First-principles data

| compound | case | functional | remark | Hf 4f7/2 binding energy (referenced to the vacuum level of the adsorbate-free surface, calibrated to one measured line) [eV] |
|---|---|---|---|---|
| fluorinated monoclinic HfO2(-111), with 18.3 F per nm² | surface Hf atom (bonded to 5 F and O, and to N of the adsorbate; 0.1 Å below the adsorbate-free surface's top heavy atom) beside intact adsorbed SiMe3(NMe2), coverage 0.76 per nm² | r2SCAN ΔSCF on r2SCAN+rVV10 geometries | its lab check passed, but had no case like this; the surface is metastable, as it has a lower form; its calibration, in a metal, may not carry over; a bond of the surface opens; less sure for a transition metal in a compound | 24.97 |